Compound & Symmetry & Method & θ_D^el [K] \\
\hline
HfSe2 & Pca2_1, no. 29 & r²SCAN & 263.2 \\